compound  symmetry  method  remark  maximum zone-center phonon frequency (no LO-TO splitting) [1/cm]
Au4MnTe4  I-42m, #121  SevenNet-0 (machine-learned potential)  doubtful: it relaxed to a cell whose proportions differ from the given one's by over 8%; without LO-TO splitting  147
Cu4AgAl  C2/m  DFT (PBEsol)  without LO-TO splitting  300
ScCo2  Fd-3m, #227  MACE-MPA-0 (machine-learned potential)  without LO-TO splitting  299
Mn2PdFe9  P4/mmm, #123  SevenNet-l3i5 (machine-learned potential)  without LO-TO splitting  293